Computed values

| compound | system | theory | remark | electron affinity χ [eV] |
|---|---|---|---|---|
| As2Ge3P4Si3 | 2D slab, ε_biax = +2% in plane | HSE06@PBE | doubtful | 3.71 |